DFT results

* Ta-Tl compound Ta3Tl (P4/mmm, tetragonal), under 4.5 GPa: HSE06 wavenumber of the lowest-lying optical phonon at the Brillouin zone centre (negative if imaginary) 115.0 1/cm
* CaZnGe (P63/mmc): GAM (remark: doubtful: it relaxed to a cell whose proportions differ from the given one's by over 8%) V/N 22.1 Å3/atom
* Li2LaYSe4 (P2/m): PBEsol V/N 23.6 Å3/atom
* Ti-Ag compound TiAg3 (P63/mmc, hexagonal), +2% equibiaxial strain in (0001): PBEsol+SOC theoretical bandgap energy 0.00 eV
* yttrium titanium silicide (YTiSi) (P4/nmm, tetragonal): revTPSS (remark: doubtful: it includes the strain energy of another functional's geometry) E_form -0.75 eV/atom
* Be2Cd3Se5 (R3m): TASK CBM effective mass 0.21 m0
* Li2CaMg3Au6 (Cmmm): MACE-MPA-0 (machine-learned potential) E_form -0.59 eV/atom
* silver zinc aluminum sulfide (AgZn2AlS4) (I-42m, tetragonal): r²SCAN harmonic average of the effective mass of holes over crystal directions 0.708 m0
* Ti4RhCu (Cmmm): HSE06 compression modulus 159 GPa
* MgZnCuInS4 (I-4, tetragonal): PET-OMat-S (machine-learned potential) compression modulus 64 GPa
* magnesium indium phosphide (MgIn2P2) (R-3m, rhombohedral): HSE06 (remark: doubtful: it includes the strain energy of another functional's geometry) E_form -0.35 eV/atom
* cadmium selenide (CdSe) (P42/mnm, tetragonal), +2.4% shear deformation between [110] and [001]: PBEsol wavenumber of the lowest-lying optical phonon at the Brillouin zone centre (negative if imaginary) 12.71 1/cm